crystal & case & method & remark & result \\
\hline
w-AlN:Sc with Sc at 25% of cation sites, filling adjacent (0001) cation layers successively & stress-free Al₃₆Sc₁₂N₄₈ supercell, coherent polarization reversal via the layered hexagonal structure & r2SCAN & not checked against measurements & transition-state energy for polarization switching, relative to the initial polar state 158.8 meV per formula unit; end-point energy difference of the switching path (final minus initial) at fixed dopant arrangement -0.2 meV per formula unit \\
Mg and Ti co-doped wurtzite AlN (8.33% and 8.33% of cation sites, respectively) & -3% biaxially strained (0001) film, disorder represented by a single Al₄₀Mg₄Ti₄N₄₈ SQS, concerted polarization flip through the flat-layered hexagonal structure & LDA & not checked against measurements & transition-state energy for polarization switching, relative to the initial polar state 538.6 meV per formula unit; end-point energy difference of the switching path (final minus initial) at fixed dopant arrangement 5.6 meV per formula unit; switched charge density along c divided by two (P_s) 146.3 μC cm⁻² \\
Hf₀.₅Zr₀.₅O₂ (polar orthorhombic Pca2₁) doped with Y on 6.25% of the cation sublattice and charge-balanced by vacancies on 1.56% of O sites & (001) film, +1% biaxial strain, Hf₁₅Zr₁₅Y₂O₆₃ SQS cell, homogeneous polarization switching via Pbcm with O crossing the cation planes & PBEsol & not checked against measurements & transition-state energy for polarization switching, relative to the initial polar state 152.8 meV per formula unit; end-point energy difference of the switching path (final minus initial) at fixed dopant arrangement 3.6 meV per formula unit; switched charge density along c divided by two (P_s) 67.3 μC cm⁻² \\
wurtzite AlN alloyed with Gd at 16.7% of the cation sites & 0% biaxially strained (0001) film, disorder represented by a single Al₄₀Gd₈N₄₈ SQS, concerted polarization flip through the flat-layered hexagonal structure & r2SCAN+rVV10 & not checked against measurements & transition-state energy for polarization switching, relative to the initial polar state 429.8 meV per formula unit; end-point energy difference of the switching path (final minus initial) at fixed dopant arrangement 7.3 meV per formula unit \\
wurtzite GaN alloyed with Y at 33.3% of the cation sites & (0001) film, biaxial strain ε = +2%, one Ga₃₂Y₁₆N₄₈ quasirandom cell, lowest-lying unconstrained +P to −P path found, 48 f.u. & LDA & not checked against measurements & transition-state energy for polarization switching, relative to the initial polar state 51.5 meV per formula unit \\
polar orthorhombic (Pca21) HfO2 with Si on 12.5% of the cation sites, with the dopants filling adjacent cation planes in turn, normal to the polar phase's a axis & stress-free, Hf28Si4O64 cell, uniform polarization reversal with the polar and spacer layers swapping roles & r2SCAN+rVV10 & not checked against measurements & transition-state energy for polarization switching, relative to the initial polar state 63.4 meV per formula unit; end-point energy difference of the switching path (final minus initial) at fixed dopant arrangement 22.8 meV per formula unit; switched charge density along c divided by two (P_s) 36.8 μC cm⁻² \\
wurtzite Al₀.₈₃Sc₀.₁₇N alloyed with Gd at 8.33% of the cation sites & fully relaxed, one Al₃₆Sc₈Gd₄N₄₈ SQS, uniform switching through the layered hexagonal (P6_3/mmc) structure & PBEsol & not checked against measurements & transition-state energy for polarization switching, relative to the initial polar state 129.6 meV per formula unit; end-point energy difference of the switching path (final minus initial) at fixed dopant arrangement 3.3 meV per formula unit \\
Mg and Ti co-doped wurtzite AlN (16.7% and 16.7% of cation sites, respectively) & cell relaxed to zero stress, single Al₃₂Mg₈Ti₈N₄₈ SQS, lowest-energy polarization inversion path found with no imposed uniformity, 48 f.u. & PBEsol & not checked against measurements & transition-state energy for polarization switching, relative to the initial polar state 64.8 meV per formula unit \\
polar o-HfO₂ co-doped with cation-site Nb (3.12%) and anion-site N (1.56%) & zero stress, single Hf₃₁NbO₆₃N SQS, homogeneous polarization switching via the tetragonal phase & LDA & not checked against measurements & transition-state energy for polarization switching, relative to the initial polar state 75.7 meV per formula unit; end-point energy difference of the switching path (final minus initial) at fixed dopant arrangement -1.5 meV per formula unit; switched charge density along c divided by two (P_s) 56.8 μC cm⁻² \\
wurtzite Al₀.₆₇Sc₀.₃₃N alloyed with Gd at 4.17% of the cation sites & fully relaxed, one Al₃₀Sc₁₆Gd₂N₄₈ SQS, uniform switching through the layered hexagonal (P6_3/mmc) structure & r2SCAN+rVV10 & not checked against measurements & transition-state energy for polarization switching, relative to the initial polar state 98.3 meV per formula unit; end-point energy difference of the switching path (final minus initial) at fixed dopant arrangement 2.2 meV per formula unit \\
AlN (wurtzite) & +3% biaxially strained (0001) film, concerted polarization flip through the flat-layered hexagonal structure & LDA & not checked against measurements & transition-state energy for polarization switching, relative to the initial polar state 182.8 meV per formula unit \\
ferroelectric orthorhombic phase of HfO₂ with 12.5% Ce on cation sites, the dopants filling neighbouring cation layers perpendicular to [010] one after another & stress-free Hf₂₈Ce₄O₆₄ supercell, lowest-barrier unconstrained polarization reversal pathway found in 32 f.u. & LDA & not checked against measurements & transition-state energy for polarization switching, relative to the initial polar state 49.6 meV per formula unit \\
polar Pca2₁ HfO₂ with cation-site fractions of 3.12% In and 3.12% Ta & zero stress, single Hf₃₀InTaO₆₄ SQS, homogeneous polarization switching via the tetragonal phase & r2SCAN & not checked against measurements & transition-state energy for polarization switching, relative to the initial polar state 87.1 meV per formula unit; end-point energy difference of the switching path (final minus initial) at fixed dopant arrangement -0.7 meV per formula unit; switched charge density along c divided by two (P_s) 51.8 μC cm⁻² \\
polar orthorhombic (Pca21) HfO2 with Ce on 6.25% of the cation sites & (001) film at -2% biaxial strain, one quasi-random Hf30Ce2O64 cell, uniform polarization reversal through the tetragonal structure & r2SCAN+rVV10 & not checked against measurements & transition-state energy for polarization switching, relative to the initial polar state 75.3 meV per formula unit; end-point energy difference of the switching path (final minus initial) at fixed dopant arrangement 3.4 meV per formula unit; switched charge density along c divided by two (P_s) 57.4 μC cm⁻² \\
polar orthorhombic (Pca21) HfO2 with Ca on 3.12% of the cation sites and compensating vacancies on 1.56% of the O sites & (111) film at +3% biaxial strain, one quasi-random Hf31CaO63 cell, lowest unconstrained path found for polarization reversal in 32 formula units & LDA & not checked against measurements & transition-state energy for polarization switching, relative to the initial polar state 15.7 meV per formula unit \\
polar orthorhombic ZrO₂ (space group Pca2₁) & (001) film, -3% biaxial strain, homogeneous switching via Pbcm with O crossing the cation planes & RPA@r2SCAN on r2SCAN+rVV10 geometries & not checked against measurements & transition-state energy for polarization switching, relative to the initial polar state 137.0 meV per formula unit \\
polar orthorhombic HfO₂ (space group Pca2₁) & (011)-oriented layer strained biaxially by +3%, whole-crystal polarization flip by way of the tetragonal polymorph & r2SCAN & not checked against measurements; the tetragonal structure is distorted & transition-state energy for polarization switching, relative to the initial polar state 55.5 meV per formula unit; switched charge density along c divided by two (P_s) 40.3 μC cm⁻² \\
polar orthorhombic (Pca21) Hf0.5Zr0.5O2 with In on 12.5% of the cation sites and compensating vacancies on 3.12% of the O sites & stress-free, one quasi-random Hf14Zr14In4O62 cell, uniform polarization reversal with oxygen crossing the cation planes, through Pbcm & r2SCAN+rVV10 & not checked against measurements & transition-state energy for polarization switching, relative to the initial polar state 175.4 meV per formula unit; end-point energy difference of the switching path (final minus initial) at fixed dopant arrangement 20.2 meV per formula unit; switched charge density along c divided by two (P_s) 71.2 μC cm⁻² \\
polar orthorhombic (Pca21) ZrO2 with La on 3.12% of the cation sites, Al on 3.12% of the cation sites and compensating vacancies on 1.56% of the O sites & stress-free, one quasi-random Zr30LaAlO63 cell, uniform polarization reversal with oxygen crossing the cation planes, through Pbcm & HSE06 on r2SCAN+rVV10 geometries & not checked against measurements & transition-state energy for polarization switching, relative to the initial polar state 149.3 meV per formula unit \\
polar orthorhombic (space group No. 29) ZrO₂ co-substituted with Gd (3.12% of cation sites) and Ga (3.12% of cation sites) plus compensating O-site vacancies (1.56% of O sites) & stress-free boundary conditions, one quasirandom Zr₃₀GdGaO₆₃ simulation cell, whole-cell polarization switching that swaps polar and spacer layers & r2SCAN & not checked against measurements & transition-state energy for polarization switching, relative to the initial polar state 27.1 meV per formula unit; end-point energy difference of the switching path (final minus initial) at fixed dopant arrangement 11.7 meV per formula unit; switched charge density along c divided by two (P_s) 45.4 μC cm⁻² \\
HfO₂ (polar orthorhombic Pca2₁) doped with La on 12.5% of the cation sublattice and charge-balanced by vacancies on 3.12% of O sites & zero stress, single Hf₂₈La₄O₆₂ SQS, homogeneous polarization switching via Pbcm, O ions crossing the cation planes & r2SCAN & not checked against measurements; includes an atom's hop to another site & transition-state energy for polarization switching, relative to the initial polar state 188.6 meV per formula unit; end-point energy difference of the switching path (final minus initial) at fixed dopant arrangement 51.6 meV per formula unit; switched charge density along c divided by two (P_s) 74.9 μC cm⁻² \\
polar orthorhombic (Pca21) Hf0.5Zr0.5O2 with S on 3.12% of the anion sites & zero stress, single Hf₁₆Zr₁₆O₆₂S₂ SQS, homogeneous polarization switching via the tetragonal phase & r2SCAN & not checked against measurements; the tetragonal structure is distorted & transition-state energy for polarization switching, relative to the initial polar state 76.3 meV per formula unit; end-point energy difference of the switching path (final minus initial) at fixed dopant arrangement 1.3 meV per formula unit; switched charge density along c divided by two (P_s) 57.9 μC cm⁻² \\
polar orthorhombic Hf₀.₅Zr₀.₅O₂ (space group Pca2₁) & (111) epitaxial film, biaxial strain of +2%, alloy modelled by one Hf₁₆Zr₁₆O₆₄ SQS, spatially uniform switching via a tetragonal structure & LDA & not checked against measurements & transition-state energy for polarization switching, relative to the initial polar state 44.4 meV per formula unit; switched charge density along c divided by two (P_s) 51.6 μC cm⁻² \\
polar orthorhombic Hf₀.₅Zr₀.₅O₂ (Pca2₁) with N on 3.12% of anion sites, charge-compensated by vacancies on 1.56% of O sites & cell relaxed to zero stress, single Hf₁₆Zr₁₆O₆₁N₂ SQS, lowest-energy polarization inversion path found with no imposed uniformity, 32 f.u. & LDA & not checked against measurements & transition-state energy for polarization switching, relative to the initial polar state 39.5 meV per formula unit \\